Calculations on the arsenic-silicon pair (As_Ga–Si_Ga) in ZB GaAs (q = +1, point group Cs) with r2SCAN meta-GGA (remark: the cell may be too small) yield a mean distance from Si to 4 As neighbours (for the defect's Si, 64-site cell, one k-point) of 2.371 Å and a net spin moment of 0 μB.